Simulation summary

Formula	Symmetry	System	Method	Remark	Result
PbGeSi14	P-42m, No. 111	neutral native lead interstitial, 32-atom cell, chemical potentials of the pure elements	PET-OMAD-S (machine-learned potential)	-	formation energy 3.71 eV
AlF3	Pm-3m	neutral H interstitial, 32-atom cell	DFT (r2SCAN)	-	maximum host-atom displacement 0.012 angstrom
AuZnGa	P31m, No. 157	indium atom occupying a gold lattice site (next to 6 Ga and 3 Zn), 1 of 9 replaced	rVV10	doubtful: it includes the strain energy of another functional's geometry	energy of substitution 1.12 eV
6H-PbI2	-	2D sheet, layer count 2	DFT (LDA)	-	ionisation energy 6.47 eV